With r2SCAN+rVV10//rev-vdW-DF2, we obtain for the reaction SiH3Cl* → SiH3* + Cl* on Ni/Si-terminated NiSi(111) precovered with 1.9 acac per nm² (1.54 nm² cell, acac: acetylacetonate) (remark: the same calculation in rev-vdW-DF2 missed its lab check on clean surfaces' barriers; the clean surface was searched harder than the layer; getting through the layer probably has a higher barrier; the clean surface's cell may differ in width; it binds differently on the clean surface) a transition-state energy relative to that on the clean surface, both referenced to the gas phase of -0.49 eV. With RPBE on r2SCAN+rVV10 geometries, we obtain for a wurtzite-structured Al0.75Y0.25N(0001) thin film with zirconium-terminated ZrB2(0001) top and bottom electrodes shorted together (8-cation-plane alloy film, zigzag-chain minority-cation order, AlB2-type ZrB2 strained to match, abrupt contacts, single-domain state) (remark: the same calculation in r2SCAN+rVV10 missed its lab check; the electrode is strained by up to 5.6%; carriers spilled into the film in r2SCAN+rVV10, so barriers and fields reflect a pinned band edge, not the interface; includes any change in the interface's bonding) a Φn(P away from electrode) − Φn(P toward electrode) of -2.00 eV. With r2SCAN molecular dynamics, we obtain for one impact of a neutral 5 eV Cl atom on rearranged form of bare β-Si3N4(0001) (incident along the normal, aimed at a point 0.1 Å from the highest Si atom, on a line that passes 0.10 Å from Si 0.6 Å below the top and 1.66 Å from N at the top, slab at 0 K, depths below the host's highest atom, negative above it) (remark: one trajectory, not a mean) a projectile nearest-neighbour distance after 1.3 fs of 3.59 Å, a projectile nearest-neighbour distance after 13 fs of 3.05 Å, a projectile nearest-neighbour distance after 24.4 fs of 2.48 Å, a projectile nearest-neighbour distance after 36 fs of 1.79 Å, a projectile nearest-neighbour distance after 40.4 fs of 1.66 Å and a projectile nearest-neighbour distance after 76.9 fs of 2.38 Å. With hybrid DFT (HSE06), we obtain for Hf_Al-N_O in rhombohedral LAO (most stable geometry for each charge state) (remark: rough, as the host's stress is far from linear; not checked against measurements) a defect relaxation volume for q = 0 of 18.1 Å^3, a slope of the defect formation energy versus biaxial strain in the (001) plane (tensile positive) for charge state 0 of -363 meV/%, a strain derivative of the defect formation energy for uniaxial stress along [100] (tensile strain positive), charge state 0, minimum over defect orientations of -117 meV/% and a dE_f/dε for uniaxial stress ∥ [100] (ε > 0 in tension, q = 0, max. over orientations) of -9 meV/%. With optB88-vdW//rev-vdW-DF2, we obtain for Ru(CH2CHCH2)2(cod) adsorbed on Ru(0001) precovered with 7.5 CO per nm² (1.59 nm² cell, cod: 1,5-cyclooctadiene) (remark: the same calculation in rev-vdW-DF2 missed its lab check on clean surfaces) an Ead (negative = bound) of -1.72 eV. Calculations on an O atom (of a hydroxyl; neighbours Ga at 1.89 Å (which has 5 O), Ga at 2.05 Å (5 O); H at 1.001 Å; 1.0 Å from the defect) at interstitial H (charge +1; as a hydroxyl; nearest metals Ga at 2.4 Å, Ga at 2.4 Å, Zn at 2.6 Å, Zn at 2.7 Å and In at 2.8 Å) in amorphous In-Ga-Zn-O (In:Ga:Zn = 1:2:1) (smeared by 1 eV, energy axis anchored to the peak position measured for ZnO) with r2SCAN with half a core hole (remark: not checked against measurements; a learned potential made the glass) yield an O K-edge σ_abs at peak 1 of 2 of 0.85 Mb and an O K-edge XAS intensity at the top of peak 2 of 2 (as a cross section) of 1.71 Mb. Calculations on interstitial oxygen near the SiO2/Si(110) heterointerface (d = 1.2 Å into Si from interface 2, 2-fold Si coordination for q = 0, 2-fold for q = -2) with hybrid DFT (HSE06) (remark: one site in one model; one charge is only metastable; its rebonding leaves an atom further out short of a bond; this method missed its lab check) yield an Et − Ev (0/-2), Si of 2.43 eV, an E_CBM(Si) − ε(0/-2) of -1.31 eV, a thermodynamic transition level ε(0/-2) relative to the valence band maximum of amorphous SiO2 of 6.03 eV and a (0/-2) charge transition level below the CBM of amorphous SiO2 of 1.44 eV. With optB88-vdW//rev-vdW-DF2, we obtain for the reaction SiHCl3* → SiHCl2* + Cl* on Si-terminated tetragonal WSi2(112) precovered with 4.0 N(CH3)2 per nm² (1.24 nm² cell) (remark: not checked against measurements) a surface reaction energy ΔE, each adsorbate in its own cell of -0.71 eV. Calculations on cubic rocksalt (B1) Al0.75Sc0.25N with zinc and silicon substituting 4.17% and 4.17% of the cations, respectively (σ = 0, single SQS configuration, Al32Sc12Si2Zn2N48) with r2SCAN+rVV10 yield an average QTAIM atomic charge of Al of 2.53 e, an average QTAIM atomic charge of Sc of 1.89 e, an average QTAIM atomic charge of Zn of 1.15 e, an average QTAIM atomic charge of Si of 3.09 e and an average QTAIM atomic charge of N of -2.34 e. Calculations on Zr_Si-O_i in α-quartz silica (total magnetization (μB): 2 for q = +2, 1 for q = +1) with hybrid DFT (HSE06) (remark: it has rearranged away from the named sites; such values missed their lab check) yield a reorganization energy in charge state +1, from the optimized geometry of charge state +2 of 1.98 eV. Calculations on the reaction MoO2Br2(g) + 9 SiH2I2(g) → MoSi2(s) + 2 SiI3OH(g) + 4 SiHI3(g) + SiBr2(g) + 6 H2(g) with ωB97M(2) with measured sublimation enthalpies and rev-vdW-DF2's formation energy of the solid (remark: the same calculation in ωB97M-V missed its lab check) yield an enthalpy of reaction at 298 K of -3.60 eV. With harmonic transition-state theory on optB88-vdW//rev-vdW-DF2, we obtain for the reaction Hf(MeCp)2(NH2)* → Hf(MeCp)2* + NH2* on Hf/N-terminated HfN(100) (remark: the same calculation in rev-vdW-DF2 missed its lab check on barriers) a base-10 logarithm of the forward reaction rate constant in s⁻¹ at 200 °C of 3.7, a base-10 logarithm of the forward reaction rate constant in s⁻¹ at 300 °C of 5.5, a base-10 logarithm of the forward reaction rate constant in s⁻¹ at 400 °C of 6.7 and a log10 of the reverse rate constant in s⁻¹ at 300 °C, per site at unit coverages of 8.7.